{"formula": "monoclinic Y2Co2Ga", "sg": "C2/c", "xc": "r2SCAN+rVV10", "volume [A^3/atom]": 18}